crystal & symmetry & system & theory & remark & result \\
\hline
monoclinic HfO2 & P21/c & Sr on Hf's site next to Zr on Hf's site, charge -1, spin 1/2, about C1 symmetry, nucleus: Hf with 7 O at 2.02 to 2.42 Å, 2.03 Å from the atom with the most spin & r2SCAN on HSE06 geometries & - & net spin on the atom (in its Voronoi cell) -0.014 electrons \\
amorphous oxide of In and Ga in the atomic ratio 3:1 & - & In atom (bonded to 5 O; 3.70 Å from the defect) at an O vacancy (charge +2; the missing O was bonded to 4 In; nearest metals In at 2.1 Å, In at 2.2 Å, In at 2.4 Å, In at 2.6 Å and In at 3.5 Å) & r²SCAN & not checked against measurements; a learned potential made the glass; the structure isn't a minimum in HSE06; without the cell's charged background, about 0.2 eV higher per unit of positive charge; with the core hole its sign may differ & initial-state In 1s binding-energy shift (relative to its element's mean in the defect-free film) 0.19 eV; initial-state In 1s binding-energy shift (relative to the same atom without the defect) -0.07 eV \\
gas-phase ion-pair formation e⁻ + Ru(allyl)(CO)2 → Ru(allyl)(CO)⁻ + CO⁺ + e⁻ & - & - & CCSD(T)//ωB97X-D3(BJ) & not checked against measurements; a ground state's spin is unsure & thermochemical threshold energy at 0 K 14.75 eV \\
Al$_{3}$InP$_{4}$ & P-43m, No. 215 & Al-site Ru, ordered alloy & r2SCAN with HSE06 band edges & less sure for a partly filled d or f shell; the host's gap may be too narrow & transition level above valence band (+1/0) 1.07 eV; transition level below conduction band (+1/0) 1.34 eV; transition level above valence band (0/-1) 1.82 eV; transition level below conduction band (0/-1) 0.58 eV \\
F-terminated bixbyite In$_{2}$O$_{3}$(111) (3.4 F nm⁻²) & - & ligand transfer F* + Al(CH3)3 → CH3* + AlF(CH3)2, which hands CH3 to a top In atom (originally bonded to 3 O and 3 F; already with 1 CH3 in place of as many F), cell area 1.78 nm² & rev-vdW-DF2//r2SCAN+rVV10 & r2SCAN+rVV10 missed its lab check on barriers; a higher saddle may lie on the way; other bonds change too; the barrier may be largely the molecule's release from another site; the reagent may bind far more strongly at the surface's O & activation barrier (from the adsorbed state) 1.22 eV; overall barrier (largest rise from any state to a later one, desorption included) 2.08 eV \\
amorphous In-Ga-Zn-O (In:Ga:Zn = 1:2:1) & - & O atom (bonded to 2 In, 1 Ga and 1 Zn at 1.87 to 2.50 Å), undefected host, quenched structure no. 6 & HSE06 on r2SCAN geometries & such values missed their lab check; a learned potential made the glass; the sign means little, as η is near 1 & quadrupole coupling C_Q of ¹⁷O 2.62 MHz \\
Si3H8 adsorbed on Si-terminated CoSi2(111) precovered with 1.3 iPr-amd per nm² & - & 1.49 nm² cell, iPr-amd: N,N'-diisopropylacetamidinate & RPBE//rev-vdW-DF2 & the same calculation in rev-vdW-DF2 missed its lab check on clean surfaces; the clean surface's cell may differ in width & change in adsorption energy from the clean surface (positive if weaker) -0.06 eV \\
bilayer of α-In2Se3-type In2Te3 (fourfold side up) on α-In2Se3-type In2Te3 (fourfold side down) midway between AbBcA BcAaB and AbBcA CaBbC stacking & - & stacking written from the bottom layer up, anion sites capitalized & r2SCAN+rVV10 & not checked against measurements; a layer's own planes slip at some shifts, so it may keep its form only by symmetry & energy relative to AbBcA BcAaB stacking 33.98 meV per unit cell; interlayer spacing between the facing atomic planes 3.388 Å \\